Simulation summary

When TiSi3O8 (No. 156) is calculated with DFT (PBE) (remark: doubtful: it includes the strain energy of another functional's geometry), the formation energy is -2.69 eV/atom.
When CuAgTi3TeP6O24 (No. 146) is calculated with DFT (PBEsol), the formation energy is -2.21 eV/atom.
When SnSiO4 (No. 31) is calculated with RPBE (remark: doubtful: it includes the strain energy of another functional's geometry), the formation energy is -1.74 eV/atom.
We ran r2SCAN meta-GGA on BiSb3Te6 (Pm) (remark: doubtful: it includes the strain energy of another functional's geometry) and found that its formation energy is -0.15 eV/atom.
When MgZnGe2O6 (No. 8) is calculated with SevenNet-0 (machine-learned potential), the formation energy is -1.70 eV/atom.
When SrB6 (No. 221) is calculated with DFT (PBEsol), the formation energy is -0.44 eV/atom. Experimentally, SrB6 (Pm-3m) has a formation enthalpy of -50.4 kcal/mol (298 K).
When TaRe (No. 65) is calculated with DFT (PBE) (remark: doubtful: it includes the strain energy of another functional's geometry), the formation energy is -0.16 eV/atom.
When Sn2ZnO3 (No. 11) is calculated with PBE+D3, the formation energy is -1.12 eV/atom.